[DFT-PBEsol] TiNbAl6 (space group C2/m, No. 12), zinc substituting for aluminum (next to 8 Al, 1 Nb and 3 Ti), dopant: Zn, 16.7%: lattice constant a = 9.418 Å, lattice constant b = 3.776 Å, lattice constant c = 7.596 Å, mean distance from the doped site to its 12 nearest neighbours = 2.792 Å, change in volume per atom = -1.016 %
[PET-MAD-S 1.6 (machine-learned potential)] wurtzite AlN (space group P63mc, No. 186), (10-10)-oriented surface, film thickness 13.5 Å: surface energy = 2.36 J/m²
[r2SCAN+rVV10] ordered MgAl0.5In0.5 (space group P2/m, No. 10), tin substituting for aluminum, 1-in-8 replacement: substitution energy = -0.39 eV
[HSE03] ordered SrSe0.25S0.75 (space group Pm-3m, No. 221) (remark: doubtful: it includes the strain energy of another functional's geometry): energy of mixing from SrSe and SrS in the Fm-3m structure = 11.25 meV/atom
[PBEsol+D3(BJ)] ordered Sn0.5Ge0.5 (space group P3m1, No. 156), (11-20)-oriented surface, H-terminated 4.3 Å slab: ionization energy = 4.92 eV
[DFT-PBEsol] WGeSi (space group Cmmm, No. 65), (100)-oriented surface, film thickness 9.2 Å: surface energy = 2.16 J/m²
[DFT-PBE] ordered ZnS0.6Se0.4 (space group Cm, No. 8), gallium substituting for zinc (site 3 of 5), dopant: Ga, 10%: lattice constant a = 13.15 Å, lattice constant b = 3.975 Å, lattice constant c = 9.683 Å, mean distance from the doped site to its 4 nearest neighbours = 2.497 Å, change in volume per atom = 2.435 %
[DFT-PBEsol] CaMg2I6, neutral missing iodine atom (next to 3 Mg) in a sheet, simulation box of 27 atoms: net spin moment of the cell = 1 μB, largest spin moment on one atom = 0.047 μB
[PBE+D3(BJ)] SrH2, film with its surfaces parallel to the (001) planes, ~14 Å thick, outermost H replaced by F: ionization energy = 4.13 eV
[DFT-PBE] Mo2AsP (space group Pmn21), (100) surface, 9.9 Å film: surface energy = 1.69 J/m²
[DFT (LDA)] TiNbCo4 (space group F-43m, No. 216), nickel substituting for cobalt, 1-in-16 replacement: substitution energy = 0.05 eV
[PET-OMat-S+D3(BJ) (machine-learned potential)] Hf3ZrSeS7, sheet: energy of mixing from Hf3ZrS8 and Hf3ZrSe8 as such sheets = 0.749 meV/atom